Simulation summary

Within PBEsol, MgZrAu2 in P63/mmc is found to have a frequency of the lowest Γ-point optical mode (negative values denote imaginary frequencies) of 50.51 cm⁻¹, a phonon-limited basal-plane resistivity at room temperature of 63.22 μΩ·cm, a ρ$_{ph}$(300 K) along c of 61.76 μΩ·cm, a total EPC strength λ of 0.351 and a mean free path of electrons at room temperature of 5.298 nm. monoclinic GaAl$_{2}$Zn$_{6}$V$_{3}$ in C2/m was studied in PET-OMAD-S (machine-learned potential), where its frequency of the lowest Γ-point optical mode (negative values denote imaginary frequencies) equals 115.7 cm⁻¹. rhombohedral Ga$_{5}$N$_{3}$As$_{2}$ in R3m (-2% (10$\bar{1}$0) biaxial strain) was studied in r2SCAN, where its frequency of the lowest Γ-point optical mode (negative values denote imaginary frequencies) equals 46.05 cm⁻¹. Within r2SCAN, orthorhombic AcBr$_{2}$I in Cmcm is found to have a frequency of the lowest Γ-point optical mode (negative values denote imaginary frequencies) of 40.19 cm⁻¹, a mean clamped-ion dielectric constant of 4.276 and a zero-frequency electronic refractive index (directional average) of 2.068. Within PET-OMat-S (machine-learned potential), Sc2TeSe in P-6m2 is found to have a frequency of the lowest Γ-point optical mode (negative values denote imaginary frequencies) of 127.5 cm⁻¹. monoclinic Sc$_{4}$SbTe$_{4}$ in C2/m was studied in r2SCAN, where its frequency of the lowest Γ-point optical mode (negative values denote imaginary frequencies) equals 63.78 cm⁻¹. Within PET-OMat-S (machine-learned potential), hexagonal AlIrZr in P6$_{3}$/mmc is found to have a frequency of the lowest Γ-point optical mode (negative values denote imaginary frequencies) of -112.0 cm⁻¹. Y2ZrScP2 in Immm (+1.6% biaxial strain in the (001) plane, other dimensions held) was studied in r2SCAN, where its frequency of the lowest Γ-point optical mode (negative values denote imaginary frequencies) equals 121.3 cm⁻¹.